- ErMo(CN)8·4H2O (P4/nmm): r²SCAN+rVV10 bulk over shear modulus 2.27, longitudinal sound speed 5.23 km/s, transverse sound speed 2.75 km/s, mean sound speed 3.08 km/s, Debye temperature 382 K, minimum lattice thermal conductivity 1.0 W/(m K)
- Sr2Ta2O7 (strontium pyrotantalate) (C2/m): r2SCAN bulk modulus 89 GPa
- Y6BiS4 (Cmcm): r2SCAN calculated band gap with spin-orbit coupling 0.00 eV
- Cs1 Np1 O6 U1 (Imma): r²SCAN+U energy above hull 34 meV/atom, density 6.70 g/cm³
- ordered Cs0.5K0.5Cl3 (P2/m): r²SCAN+rVV10 electron density of states mass 5.6 m_e, effective density of conduction states at 300 K 3.3e+20 per cm³, distance to the next conduction band 0.20 eV, hole mass 7.3 m_e, hole density of states mass 6.7 m_e, effective density of valence states at 300 K 4.3e+20 per cm³
- Al2 La1 Pd1 (Cmcm): r2SCAN states at the Fermi level 0.75 per eV per atom
- Al1 C1 Ti2 (R-3m): r2SCAN interband ε2 (3 eV) 16, interband ε2 (5 eV) 9.5
- As1 Ge2 Ru3 Sc3 (P-62m): r2SCAN colour CIELAB (L*) 74, colour CIELAB (a*) 2, colour CIELAB (b*) -2, colour CIELAB (C*) 3